formula, symmetry, method, result
monoclinic K3Ce2EuO6, C2/m, r2SCAN+U, Ce 5d projected DOS at the Fermi level (states/eV per Ce atom) 0.007; Ce 4f projected DOS at the Fermi level (states/eV per Ce atom) 3.28; Eu 5d projected DOS at the Fermi level (states/eV per Eu atom) 0.013; Eu 4f projected DOS at the Fermi level (states/eV per Eu atom) 5.18; O 2p projected DOS at the Fermi level (states/eV per O atom) 0.051
sudburyite (palladium antimonide), P63/mmc, DFT (r2SCAN), Pd 4d projected DOS at the Fermi level (states/eV per Pd atom) 0.24; Sb 5s projected DOS at the Fermi level (states/eV per Sb atom) 0.095; Sb 5p projected DOS at the Fermi level (states/eV per Sb atom) 0.43
NiSi4P4, P1, DFT (r2SCAN), Ni 3d projected DOS at the Fermi level (states/eV per Ni atom) 0.16; Si 3p projected DOS at the Fermi level (states/eV per Si atom) 0.045; P 3p projected DOS at the Fermi level (states/eV per P atom) 0.033
V5MoRh2, Amm2, DFT (r2SCAN), V 3d projected DOS at the Fermi level (states/eV per V atom) 1.08; Mo 4d projected DOS at the Fermi level (states/eV per Mo atom) 0.21; Rh 4d projected DOS at the Fermi level (states/eV per Rh atom) 0.62
orthorhombic Sc2FeRh5, Pbam, DFT (r2SCAN), Sc 3d projected DOS at the Fermi level (states/eV per Sc atom) 0.33; Fe 3d projected DOS at the Fermi level (states/eV per Fe atom) 0.41; Rh 4d projected DOS at the Fermi level (states/eV per Rh atom) 0.73
rhombohedral tetratin triphosphide, R-3m, DFT (r2SCAN), Sn 5s projected DOS at the Fermi level (states/eV per Sn atom) 0.098; Sn 5p projected DOS at the Fermi level (states/eV per Sn atom) 0.14; P 3p projected DOS at the Fermi level (states/eV per P atom) 0.21
orthorhombic W3B2, Immm, DFT (r2SCAN), W 5d projected DOS at the Fermi level (states/eV per W atom) 0.53; B 2p projected DOS at the Fermi level (states/eV per B atom) 0.065
tetragonal RhPd4Al5, P4/mmm, DFT (r2SCAN), Rh 4d projected DOS at the Fermi level (states/eV per Rh atom) 0.58; Pd 4d projected DOS at the Fermi level (states/eV per Pd atom) 0.21; Al 3p projected DOS at the Fermi level (states/eV per Al atom) 0.29
B2 CuZn, -, DFT (r2SCAN), Cu 3d projected DOS at the Fermi level (states/eV per Cu atom) 0.068; Zn 3d projected DOS at the Fermi level (states/eV per Zn atom) 0.007
rhombohedral Bi3Te4, R-3m, r2SCAN+rVV10, Bi 6s projected DOS at the Fermi level (states/eV per Bi atom) 0.012; Bi 6p projected DOS at the Fermi level (states/eV per Bi atom) 0.70; Te 5s projected DOS at the Fermi level (states/eV per Te atom) 0.054; Te 5p projected DOS at the Fermi level (states/eV per Te atom) 0.21
BaFe2Si2, I4/mmm, DFT (r2SCAN), Ba 5d projected DOS at the Fermi level (states/eV per Ba atom) 0.17; Fe 3d projected DOS at the Fermi level (states/eV per Fe atom) 0.65; Si 3p projected DOS at the Fermi level (states/eV per Si atom) 0.12
La4MgZn2, R-3m, DFT (r2SCAN), La 5d projected DOS at the Fermi level (states/eV per La atom) 1.35; La 4f projected DOS at the Fermi level (states/eV per La atom) 0.11; Zn 3d projected DOS at the Fermi level (states/eV per Zn atom) 0.019
Hf2W3Si4, P21/c, DFT (r2SCAN), Hf 5d projected DOS at the Fermi level (states/eV per Hf atom) 0.54; W 5d projected DOS at the Fermi level (states/eV per W atom) 0.90; Si 3p projected DOS at the Fermi level (states/eV per Si atom) 0.11
orthorhombic LaPdAl2, Cmcm, DFT (r2SCAN), La 5d projected DOS at the Fermi level (states/eV per La atom) 1.17; La 4f projected DOS at the Fermi level (states/eV per La atom) 0.079; Pd 4d projected DOS at the Fermi level (states/eV per Pd atom) 0.22; Al 3p projected DOS at the Fermi level (states/eV per Al atom) 0.67
monoclinic Ti8PtSn2, C2/m, DFT (r2SCAN), Ti 3d projected DOS at the Fermi level (states/eV per Ti atom) 0.99; Pt 5d projected DOS at the Fermi level (states/eV per Pt atom) 0.27; Sn 5s projected DOS at the Fermi level (states/eV per Sn atom) 0.024; Sn 5p projected DOS at the Fermi level (states/eV per Sn atom) 0.16
orthorhombic Y3IrPdAl2Sn2, Amm2, DFT (r2SCAN), Y 4d projected DOS at the Fermi level (states/eV per Y atom) 0.53; Ir 5d projected DOS at the Fermi level (states/eV per Ir atom) 0.26; Pd 4d projected DOS at the Fermi level (states/eV per Pd atom) 0.19; Al 3p projected DOS at the Fermi level (states/eV per Al atom) 0.26; Sn 5s projected DOS at the Fermi level (states/eV per Sn atom) 0.017; Sn 5p projected DOS at the Fermi level (states/eV per Sn atom) 0.23
monoclinic ScZrFe, C2/m, DFT (r2SCAN), Sc 3d projected DOS at the Fermi level (states/eV per Sc atom) 0.65; Zr 4d projected DOS at the Fermi level (states/eV per Zr atom) 0.94; Fe 3d projected DOS at the Fermi level (states/eV per Fe atom) 0.47
rhombohedral IrSi64, R-3m, DFT (r2SCAN), Ir 5d projected DOS at the Fermi level (states/eV per Ir atom) 1.24; Si 3p projected DOS at the Fermi level (states/eV per Si atom) 0.11
monoclinic Bi4Ta3O14, C2/c, DFT (r2SCAN), Bi 6s projected DOS at the Fermi level (states/eV per Bi atom) 0.26; Bi 6p projected DOS at the Fermi level (states/eV per Bi atom) 0.042; Ta 5d projected DOS at the Fermi level (states/eV per Ta atom) 0.063; O 2p projected DOS at the Fermi level (states/eV per O atom) 0.27
Zr6GaP2, P-62m, DFT (r2SCAN), Zr 4d projected DOS at the Fermi level (states/eV per Zr atom) 0.34; Ga 4s projected DOS at the Fermi level (states/eV per Ga atom) 0.005; Ga 4p projected DOS at the Fermi level (states/eV per Ga atom) 0.050; P 3p projected DOS at the Fermi level (states/eV per P atom) 0.033
La8SiBi3Te4, R-3m, r2SCAN+rVV10, Te 5p projected DOS at the Fermi level (states/eV per Te atom) 0.066
monoclinic Au8Ga2Sn, C2/m, DFT (r2SCAN), Au 5d projected DOS at the Fermi level (states/eV per Au atom) 0.088; Ga 4s projected DOS at the Fermi level (states/eV per Ga atom) 0.13; Ga 4p projected DOS at the Fermi level (states/eV per Ga atom) 0.36; Sn 5s projected DOS at the Fermi level (states/eV per Sn atom) 0.12; Sn 5p projected DOS at the Fermi level (states/eV per Sn atom) 0.41
monoclinic Ca3Ga2Ge2, C2/m, DFT (r2SCAN), Ca 3d projected DOS at the Fermi level (states/eV per Ca atom) 0.25; Ga 4s projected DOS at the Fermi level (states/eV per Ga atom) 0.015; Ga 4p projected DOS at the Fermi level (states/eV per Ga atom) 0.30; Ge 4s projected DOS at the Fermi level (states/eV per Ge atom) 0.019; Ge 4p projected DOS at the Fermi level (states/eV per Ge atom) 0.26
tetragonal Pd2CuGa, P4/mmm, DFT (r2SCAN), Pd 4d projected DOS at the Fermi level (states/eV per Pd atom) 0.095; Cu 3d projected DOS at the Fermi level (states/eV per Cu atom) 0.055; Ga 4s projected DOS at the Fermi level (states/eV per Ga atom) 0.089; Ga 4p projected DOS at the Fermi level (states/eV per Ga atom) 0.19